At the rev-vdW-DF2 level, the band of the O-H stretch of hydrogen-bonded OH bonded to Si (the lower in wavenumber of 2 such; one mode per cell) at the reacting site before the step O-H* + O-Hf(OH)3* → (O)2Hf(OH)2* + H2O (earlier: HfCl4 binds at O-H and loses Cl as HCl, then H2O replaces the grafted group's Cl with OH, releasing HCl (three times)) on amorphous SiO2 with 4.1 OH/nm² (1.5 nm² cell) (remark: such values missed their lab check in r2SCAN+rVV10; one small patch, and a learned potential made the glass) shows a harmonic frequency ω of 2994 1/cm.